DFT results

| Crystal | Symmetry | Theory | Result |
|---|---|---|---|
| Ag$_{4}$Au$_{2}$Sn$_{3}$ | C2/m, #12 | r²SCAN | DOS(E$_{F}$) (with SOC) 0.29 per eV per atom |
| Cu$_{4}$BiP$_{10}$ | R3m, #160 | r²SCAN | mean atomic volume 18 Å³/atom |
| Sr$_{2}$Mg$_{6}$Zn | C2/m, #12 | r²SCAN | ΔH$_{f}$ 0.0 eV/atom |
| SrPdAl | Pbcm | r²SCAN | C$_{44}$ 54.4 GPa; C$_{55}$ 24.6 GPa; C$_{66}$ 16.2 GPa |
| HfRhSr₂O₆ | Fm3̄m, #225 | r²SCAN | plasma frequency ω$_{p}$ 2.01 eV; root-mean-square Fermi velocity 2.50 ×10⁵ m/s; ρλ 31.2 ×10⁻¹⁶ Ω m²; current spin polarization -100 % |
| In6GaBi2 | C2/m | r²SCAN+rVV10 | EFG V$_{zz}$ (Ga) 2.96 ×10²¹ V/m²; asymmetry parameter η of the Ga EFG tensor 0.80; Ga quadrupolar coupling constant C$_{Q}$ (absolute value) 12.2 MHz; highest-frequency Ga NQR line 6.73 MHz; EFG V$_{zz}$ (Bi) -11.6 ×10²¹ V/m²; asymmetry parameter η of the Bi EFG tensor 0.80 |
| Sr$_{2}$ZnSbAs | P2$_{1}$/m, #11 | r²SCAN+rVV10 | EFG V$_{zz}$ (Zn) 11.3 ×10²¹ V/m²; asymmetry parameter η of the Zn EFG tensor 0.50; Zn quadrupolar coupling constant C$_{Q}$ (absolute value) 33.3 MHz; highest-frequency Zn NQR line 9.56 MHz; EFG V$_{zz}$ (Sb) 7.73 ×10²¹ V/m²; asymmetry parameter η of the Sb EFG tensor 0.69 |
| Ca$_{2}$FeNpO$_{6}$ | P-1, #2 | r²SCAN+U | effective valence band density of states (300 K) 3.6e+20 cm⁻³; E(VB) − E(VB−1) in the spin channel of the valence-band maximum 1.85 eV; ΔE to VB top of opposite spin 0.66 eV |